Calculated properties

Ca₃Hf₂O₉Zr (P4/mmm) by PBEsol -> E_f -3.23 eV/atom